{"compound": "O at the asymmetric 61.9° grain boundary (1 -5 5)/(-7 -1 1) (Σ17) in bcc Mo", "system": "lowest arrangement found, 2.82 solute atoms per nm²", "method": "RPBE", "remark": "not checked against measurements; the solute changed the boundary's structure; a lower structure may exist", "average E_seg per solute atom with respect to the preferred site in bulk Mo, negative if bound [eV]": -2.47}